{"formula": "the reaction SiF2I2* → SiF2I* + I* on Ni-terminated δ-Ni2Si(100) (axes b < a < c)", "xc": "optB88-vdW//rev-vdW-DF2", "remark": "not checked against measurements; a bond is so stretched that an adsorbate may be little more than its pieces", "reaction energy (each species adsorbed separately) [eV]": -1.85}
{"formula": "O vacancy with added H near the amorphous Al2O3/amorphous InGa3Zn2O8 interface", "case": "z = 0.7 Å into amorphous Al2O3, with z = 0 at interface 1", "xc": "DFT-HSE06", "remark": "one site in one model", "net spin moment (charge state +1) [μB]": 0.00, "length of the H atom's shortest bond, to Al (charge state +1) [Å]": 1.682, "intrinsic atomic orbital (IAO) charge of the H atom (charge state +1) [e]": -0.25}
{"formula": "a-In-Ga-O (cation ratio In:Ga = 1:5)", "case": "O atom (bonded to 2 Ga; to 3 Ga without the defect; 2.50 Å from the defect) at an O vacancy (charge +2; the missing O was bonded to 2 In and 2 Ga; nearest metals Ga at 2.0 Å, In at 2.4 Å, In at 3.0 Å, Ga at 3.1 Å and In at 3.3 Å)", "xc": "DFT-r2SCAN", "remark": "not checked against measurements; a learned potential made the glass; includes a lasting rearrangement of the glass; without the cell's charged background, about 0.2 eV higher per unit of positive charge; with the core hole its sign may differ", "initial-state O 1s binding-energy shift (relative to its element's mean in the defect-free film) [eV]": -0.47, "initial-state O 1s binding-energy shift (relative to the same atom without the defect) [eV]": -0.51}
{"formula": "clean (110) surface of molybdenum", "case": "F atom (bonded to 3 Mo of the surface; one of 6 alike) of reacted SF6 (split into S (on Mo) and 6 × F (on Mo)), 0.89 nm⁻² coverage", "xc": "r²SCAN ΔSCF on r²SCAN+rVV10 geometries", "remark": "its lab check passed, but had no case like this; other products may be lower", "core-level F 1s binding energy (from the Fermi level, calibrated to one measured line) [eV]": 684.66}
{"formula": "a-InGaZnO4 at a low density of 4.75 g/cm³", "case": "O atom (bonded to 2 In and 1 Ga; 3.71 Å from the defect) at interstitial H (charge -1; as a hydroxyl; nearest metals Ga at 2.4 Å, Zn at 2.7 Å, In at 2.7 Å, In at 2.9 Å and Ga at 2.9 Å)", "xc": "HSE06 on r²SCAN geometries", "remark": "such values missed their lab check; a learned potential made the glass; it may ionize in a larger cell; metals trap two of the electrons, and in HSE06 such forms are almost never as stable as charge +1", "quadrupole coupling C_Q of ¹⁷O [MHz]": 4.58}
{"formula": "HNMe2 adsorbed on bare anatase TiO2(101)", "case": "adsorbed as the whole molecule, 0.86 per square nanometre", "xc": "RPA@PBEsol//r²SCAN+rVV10", "adsorption energy (negative if bound) [eV]": -1.40}
{"formula": "zinc blende Al0.67Sc0.33N with Ga on 25% of the cation sites", "case": "stress-free, one quasi-random Al20Sc16Ga12N48 cell", "xc": "r²SCAN+rVV10", "volume per cation site [Å³]": 23.73}
{"formula": "amorphous Ta2O5 with 4.7 OH per nm²", "case": "reaction MoCl5 → MoCl4* + Cl* at a full inhibitor layer of acetylacetone (enol) (bound by Hacac + OH* → C5H7O2* + H2O; 3.1 per nm²), 1.27 nm² cell", "xc": "rev-vdW-DF2//r²SCAN+rVV10", "remark": "not checked against measurements; from a constrained structure, not a true saddle; one patch of a glass that a learned potential made; other bonds change too; the slab has a lower form", "transition-state energy (relative to the separated reactants) [eV]": -0.29, "activation barrier (from the adsorbed state) [eV]": 0.56}
{"formula": "elementary step Al(CH3CH(CH2)CH3)(acac)_ad → Al(acac)_ad + CH3CH(CH2)CH3_ad on the Al/Ir-terminated (110) face of IrAl", "case": "acac: acetylacetonate", "xc": "r²SCAN+rVV10//rev-vdW-DF2", "remark": "this method puts whole depositions too far uphill", "reaction energy (each species adsorbed separately) [eV]": 0.20}
{"formula": "clean Si(001)-2×1, with one Sb atom in the nearest like top site that isn't bonded to the site", "case": "reaction SiH3CH3(g) → SiH2CH3* + H* (dissociative adsorption) at the two atoms of one dimer (bare Si and bare Si), 2.36 nm² cell", "xc": "HSE06-D3(BJ)//r²SCAN+rVV10", "remark": "not checked against measurements", "adsorption energy before reaction (negative if bound) [eV]": -0.66, "reaction energy (from the separated reactants to the product) [eV]": -2.54}
{"formula": "ring-opening reaction of cyclo[CCCHCHCHCH]* to adsorbed CCHCHCHCHC over Ru(10-15)", "xc": "non-spin-polarized r²SCAN+rVV10//rev-vdW-DF2 in VASP", "remark": "the same calculation in rev-vdW-DF2 missed its lab check; these minima needn't be the lowest", "forward barrier from the local minimum just before the transition state [eV]": 0.538, "reverse barrier from the local minimum just after the transition state [eV]": 1.293}
{"formula": "Si substituting for Co at the coincidence interface of B20 CoSi(001) with Ti(0001)", "case": "one antisite atom per 1.15 nm², matched at 6:15 surface cells, rotated by 0°, Ti strained by 3.4% and -0.5%", "xc": "DFT-r2SCAN", "remark": "not checked against measurements; an idealized interface, with no sites tried inside the Ti; the partner has distorted; a lower, rearranged form isn't counted; may not be fully relaxed; the host has moments that may be an artifact; the interface was relaxed in a higher electronic state", "segregation energy from a substitutional site in bulk CoSi (negative if bound) (most stable site) [eV]": -2.18}
{"formula": "SiBr3N(CH3)2 adspecies on the Si termination of Mo5Si3(110)", "xc": "r²SCAN+rVV10//rev-vdW-DF2", "remark": "the same calculation in rev-vdW-DF2 missed its lab check", "adsorption energy (negative if bound) [eV]": -0.71, "formation energy (against CH4(g), NH3(g), SiH4(g), HBr(g) and H2(g)) [eV]": -1.56}
{"formula": "hydroxyl-covered α-Al2O3(1-102) with terminal OH at 4.1/nm² and bridge-bonded OH at 4.1/nm²", "case": "band of the bend of OH bonded to three Al (the lower in wavenumber of 2 such; 5 modes per cell), lateral cell size 1.2 nm²", "xc": "DFT-PBEsol", "remark": "such values missed their lab check in r2SCAN+rVV10", "harmonic wavenumber (intensity-weighted mean) [cm-1]": 1152}
{"formula": "gaseous (1,3-cyclohexadiene)(methylcyclopentadienyl)iridium (Ir(MeCp)(chd))", "case": "C atom (bonded to 3 C and Ir), in the isolated-molecule limit", "xc": "PBEsol ΔSCF on r²SCAN+rVV10 geometries", "remark": "its lab check passed, but lacked some of these elements", "core-level C 1s binding energy (from the vacuum level, calibrated to one measured line) [eV]": 290.54, "core-level C 1s binding-energy shift (relative to C bonded to 4 H in gaseous CH4) [eV]": -0.30}
{"formula": "clean AlN(10-10)", "case": "gain peak (mostly the N-H stretch of NH bonded to three Al) in the infrared difference spectrum (after less before, reacting groups only, field normal to the surface, 20 cm-1 line width) of the step N2H4(g) → N2H3* + H* (at two bonded surface atoms (bare Al and bare N)), lateral cell size 1.2 nm²", "xc": "r²SCAN+rVV10", "remark": "the product may have lower forms", "harmonic wavenumber [cm-1]": 3412}